First-principles data

compound	space group	case	functional	E$_f$ [eV/atom]
K2Ba2SCl4	Cm	-	r2SCAN	-2.49
lanthanum niobium selenide (LaNbSe$_4$)	P2	-	r2SCAN+rVV10	-1.36
VNbSiO$_5$	C2/c	-	r2SCAN+U	-2.76
GaCuGe$_2$P$_4$	I$\bar{4}$	non-spin-polarized	r2SCAN+rVV10	-0.24